crystal & symmetry & system & theory & remark & result \\
\hline
4H-CSi & - & H-vacancy pair (H_i–V_C), k configuration on the C sublattice, M(q = 0) = 1 μ_B, M(q = -1) = 0 μ_B & hybrid DFT (HSE06) & - & mass-weighted displacement ΔQ between the charge states (0/-1) 1.21 amu^½ Å; largest displacement of an atom between the charge states (0/-1) 0.13 Å \\
monoclinic HfO2 & - & N-N pair (N_O–N_O), O sites: CN = 3 to Hf, d_avg = 2.08 Å, and CN = 3 to Hf, d_avg = 2.08 Å, M = 2 μB (q = +2), 1 μB (q = +1) & DD-r2SCAN & the spin is unsure; such values missed their lab check & relaxation energy (charge +2, from the geometry of charge +1) 1.34 eV; Huang Rhys factor (charge +2, from the geometry of charge +1) 33; effective phonon energy (charge +2, along the +2/+1 configuration coordinate) 36 meV; relaxation energy (charge +1, from the geometry of charge +2) 1.28 eV; Huang Rhys factor (charge +1, from the geometry of charge +2) 32; effective phonon energy (charge +1, along the +2/+1 configuration coordinate) 35 meV \\
α-AlF3(01-12) at the pentacoordinated surface site & - & ligand transfer F* + SiHCl(CH3)2 → Cl* + SiHF(CH3)2, which hands Cl to a top Al atom (originally bonded to 5 F), 1.92 nm² supercell & rev-vdW-DF2//r2SCAN+rVV10 & not checked against measurements & energy of the most strongly bound state found (relative to the separated reactants) -1.48 eV \\
exit-channel complex of the gas-phase MoO2(CH3)Cl + Al(CH3)3 → MoO2(CH3)2 + Al(CH3)2Cl ligand exchange & - & total electron spin 0 & ωB97X-D3(BJ) & - & Al-Cl distance (bond that the reaction forms) 2.29 Å; Al-Cl Mayer bond order (bond that the reaction forms) 0.59 \\
gaseous SnCl2(NEt2) & - & name: dichloro(diethylamido)tin & G0W0@ωB97X-D3(BJ)//ωB97X-D3(BJ) & not checked against measurements & binding energy of occupied level 1 (counted from the highest, with levels of like energy grouped) 8.8 eV; binding energy of occupied level 2 (counted from the highest, with levels of like energy grouped) 10.4 eV; binding energy of occupied level 3 (counted from the highest, with levels of like energy grouped) 10.4 eV; binding energy of occupied level 4 (counted from the highest, with levels of like energy grouped) 10.7 eV; binding energy of occupied level 5 (counted from the highest, with levels of like energy grouped) 11.2 eV; binding energy of occupied level 6 (counted from the highest, with levels of like energy grouped) 11.2 eV \\
Ag substituting for Rh at the Σ3 (112)[1-10] symmetric tilt grain boundary in RhAl with the CsCl structure & - & Γ = 1/0.87 atoms/nm² & RPBE & not checked against measurements & segregation energy from a substitutional site in bulk RhAl (negative if bound) (most stable site) -0.90 eV \\
a-Ga2O3 & - & Ga atom (bonded to 4 O; 3.55 Å from the defect) at an O vacancy (charge +2; the missing O was bonded to 3 Ga; nearest metals Ga at 1.7 Å, Ga at 2.1 Å, Ga at 2.8 Å, Ga at 3.1 Å and Ga at 3.6 Å) & LAK on r2SCAN geometries & such values missed their lab check; a learned potential made the glass; includes a lasting rearrangement of the glass & quadrupole coupling C_Q of ⁷¹Ga 18.1 MHz \\
amorphous SiO2 of low density & - & reaction Si-O + NH3 → Si-NH2 + H-O of one molecule with one Si-O bond, at one 1.63 Å bond picked for a low transition state and for a low product, with the attacked Si bonded to 4 O, and the leaving O to 2 Si at an angle of 160° to the bond, in the product & r2SCAN+rVV10 & the glass is a bond-switching model & distance from the attacked Si to the leaving O 3.26 Å; distance from the attacked Si to the molecule's N 1.70 Å; distance from the molecule's N to the transferred H 1.75 Å; distance from the leaving O to the transferred H 0.99 Å \\
fcc Rh(111) / melt-quenched Ti2ON (≈ 10 Å) / fcc Rh(111) trilayer & - & lowest-energy of 3 small samples, listed bottom to top, close-packed rows parallel, both leads aligned & LDA + Landauer transport & the same calculation in r2SCAN missed its lab check on sharp joins of pure metals; a learned potential made the glass; its magnetic state is unsure & specific resistance 4.68 fΩ m²; mean electron reflection probability 91.2 %; Landauer conductance per area 0.1947 ×10¹⁵ S/m² \\
a-InGaZnO (In:Ga:Zn = 1:3:2) & - & O atom (bonded to 1 In, 2 Ga and 1 Zn; 3.54 Å from the defect) at interstitial H (charge +1; as a hydroxyl; nearest metals Ga at 2.4 Å, Ga at 2.5 Å, Ga at 2.5 Å, Zn at 2.6 Å and In at 3.1 Å) & LAK on r2SCAN geometries & such values missed their lab check; a learned potential made the glass & quadrupole coupling C_Q of ¹⁷O 1.49 MHz \\
OH-terminated m-ZrO2(-111) (4.5 bridging OH nm⁻²) & - & surface Zr atom (bonded to 6 O, and to C of the adsorbate; 1.8 Å below the adsorbate-free surface's top heavy atom) beside intact adsorbed AlEt3, at a coverage of 0.75/nm² & r2SCAN ΔSCF on r2SCAN+rVV10 geometries & its lab check passed, but had no case like this; a bond of the surface opens; less sure, as electrons probably drifted into a level that the hole pulls down; less sure for a transition metal in a compound & core-level Zr 3d5/2 binding-energy shift (relative to the substrate's own line) 0.02 eV; final-state (screening) part of the Zr 3d5/2 shift (relative to the substrate's own line) -0.03 eV \\
excess Sn atom in non-crystalline Ta4N5 & - & relaxation started from the biggest holes in the network, averaged over sites & RPBE on r2SCAN geometries & the same calculation in r2SCAN missed its lab check; a learned potential made the glass; other atoms move most in some hops; an estimate, as the glass settled further at some sites; single hops understate the barrier to diffusion & solution energy at the easiest hop's saddle (against bulk Sn) 4.00 eV \\
V_O+SH near the interface of amorphous SiO2 on amorphous InGaZnO4 & - & in the amorphous InGaZnO4, 1.3 Å away from interface 1 & TASK & one site in one model; shallow levels aren't counted; the passivant doesn't stay bonded at the defect; includes a wider rearrangement of the stack & stable charge with the Fermi level at the VBM of amorphous InGaZnO4 5 e; stable charge with the Fermi level at the CBM of amorphous InGaZnO4 1 e \\
the reactant complex of the gas-phase ligand exchange Ta(CH3)Cl4 + Al(CH3)3 → Ta(CH3)2Cl3 + Al(CH3)2Cl & - & singlet & PW6B95-D3(BJ)//ωB97X-D3(BJ) & not checked against measurements & enthalpy at 298 K relative to the separated reactants -30.6 kJ/mol \\
α-Al2O3 & R-3c & Hf on Al's site next to Si on Al's site, in its lowest form at each charge & DFT (r2SCAN) & the pair may not be bound; not checked against measurements & lowest principal value of the elastic dipole (positive if it expands the crystal) (charge +2, Fermi level at the valence band top) 7.6 eV; middle principal value of the elastic dipole (positive if it expands the crystal) (charge +2, Fermi level at the valence band top) 10.4 eV; highest principal value of the elastic dipole (positive if it expands the crystal) (charge +2, Fermi level at the valence band top) 23.1 eV \\
Ru at the interface of a Σ13 (320)[001] symmetric tilt bicrystal of fcc Cu & - & taking the place of copper atoms, 4.34 solute atoms per square nanometre & DFT-PBEsol & the functionals differ on the solute's moment & magnetic moment of the Ru solute 0.00 μB \\
amorphous In-Ga-O with In:Ga = 1:1 & - & O atom (of a hydroxyl; neighbours Ga at 1.88 Å (which has 4 O), In at 2.12 Å (6 O); H at 0.994 Å; 0.99 Å from the defect) at interstitial H (charge +1; as a hydroxyl; nearest metals Ga at 2.5 Å, In at 2.7 Å, In at 2.7 Å, Ga at 2.8 Å and In at 3.1 Å) & HSE06 on r2SCAN geometries & such values missed their lab check; a learned potential made the glass & quadrupole coupling C_Q of ¹⁷O 6.05 MHz; field-gradient asymmetry η 0.73 \\
beta-Si3N4 & P63/m & Mg on Si's site next to P on Si's site, charge 0, spin 1/2, about C1 symmetry, nucleus: Mg with 4 N at 1.92 to 2.00 Å, part of the defect, 2.0 Å from the atom with the most spin & hybrid DFT (HSE06) & the sign means little, as η is near 1 & quadrupole coupling eQVzz/h of ²⁵Mg -7.84 MHz; field-gradient asymmetry η 0.98 \\
an O vacancy with added H near the interface of amorphous Al2O3 on monolayer WSe2 & - & 1.7 Å into the amorphous Al2O3 from interface 1 & HSE06+D3(BJ) & one site in one model & net spin moment (charge state +1) 0.00 μB; length of the H atom's shortest bond, to Al (charge state +1) 1.651 Å; intrinsic atomic orbital (IAO) charge of the H atom (charge state +1) -0.25 e \\
bilayer of a-HfO2 on top of a-InGaZn4O7 & - & O atom (bonded to 1 H at 1.00 Å and 2 Hf at 2.07 to 2.21 Å; bonded to the added H; 2.2 Å into the amorphous HfO2 from the interface) at an O vacancy with added 2 H (charge +4; 1.8 Å into the amorphous HfO2 from the interface) in a stack & HSE06 ΔSCF & atoms' shifts narrowly missed their lab check; one small model of the interface; includes a wider rearrangement of the stack; the passivant doesn't stay bonded at the defect & core-level O 1s binding-energy shift (relative to the mean line inside the amorphous HfO2 without the defect) 2.43 eV \\
Si2Ti & Fddd, no. 70 & suspended (010)-oriented film, 3.09 nm in thickness,, a < b < c setting, 45 atomic planes, Si-terminated top and bottom, as-cut spacing of 0.72 Å to the next Ti plane, 300 K, I ∥ [100] & DFT (r2SCAN) & not checked against measurements & ballistic conductance per width (Fermi level shifted by -0.2 eV) 26.4 G₀/nm; ballistic conductance per width (Fermi level shifted by -0.1 eV) 25.8 G₀/nm; ballistic conductance per width (Fermi level shifted by +0.1 eV) 21.6 G₀/nm; ballistic conductance per width (Fermi level shifted by +0.2 eV) 19.5 G₀/nm \\
cyclo[CH2CH2CHCHCH]* decomposition to adsorbed cyclopentadiene and adsorbed atomic hydrogen on Al-terminated NiAl(100) & - & - & r2SCAN+rVV10//rev-vdW-DF2 & the same calculation in rev-vdW-DF2 missed its lab check; the barrier may be too low, as DFT didn't follow the whole path & activation barrier from the adsorbed reactant 0.91 eV \\
the reaction NH3* → NH2* + H* on Ru(10-15) precovered with 1.2 dmbd per nm² & - & 1.69 nm² cell, dmbd: 2,3-dimethylbutadiene & r2SCAN+rVV10//rev-vdW-DF2 & the same calculation in rev-vdW-DF2 missed its lab check on clean surfaces' barriers & activation barrier from the adsorbed reactant 0.75 eV; reverse activation barrier from the separately adsorbed products 1.55 eV \\
gaseous Sb(NH2)2 & - & name: diamidoantimony & binary-encounter-Bethe (BEB) theory on G0W0 levels//ωB97X-D3(BJ) & this method missed its lab check & peak total electron-impact ionization cross section 10.9 Å² \\